Calculated properties

## Ca₂RuO₅ (space group P-1, no. 2)
DFT (r2SCAN) results
maximum local magnetic moment: 0.88 μ_B
μ_0M_s: 0.00 T
energy by which FM order is favored over the best competing order: -13 meV per magnetic atom

## YNiTiS₅ (space group P3, no. 143)
r2SCAN+rVV10 results
magnetization M: 0.04 μB/atom

## ScHf(CN2)2N (space group P1)
r2SCAN+rVV10 results
theoretical min. direct gap: 2.87 eV

## Ca₆HgO₈ (space group Fm-3m, no. 225)
DFT (r2SCAN) results
theoretical density: 4.34 g/cm³
decomposition energy (negative if stable): 101 meV atom⁻¹
cohesive energy of the solid: 4.94 eV/atom

## V₂MoO₈ (space group C2/m, no. 12)
r2SCAN+rVV10 results
enthalpy of formation: -2.28 eV/atom

## Zn₂FeScO₅ (space group Pmc2₁, no. 26)
r2SCAN+U results
enthalpy of formation: -2.31 eV/atom

## Zn₃SeS₂ (space group P3₁, no. 144)
hybrid DFT (HSE06) results
theoretical energy gap: 3.01 eV

## Ba5C2F2 (space group Cm)
DFT (r2SCAN) results
remark: the magnetic order is undecided
magnetization M: 0.03 μB/atom